| Crystal | System | Functional | Remark | Minimum Al-Al distance across the vacant site [Å] |
|---|---|---|---|---|
| O vacancy in a stack of amorphous Al$_2$O$_3$ sandwiched between TiN(001) electrodes | in a-Al$_2$O$_3$, 3.8 Å from the outermost atomic plane of the electrode at interface 1, coordinated by 3 Al, 8.6×10¹³ cm⁻² | r²SCAN | one site in one model | 2.69 |